According to r2SCAN, Np2Pt2In [P4/mbm] has an atomic volume of 22.8 Å^3/atom. Experiment gives LaS (Fm-3m) a formation enthalpy of -2.363 eV/atom (298 K). According to r2SCAN, rock-salt lanthanum monosulphide has a formation energy from the elements of -2.44 eV atom⁻¹.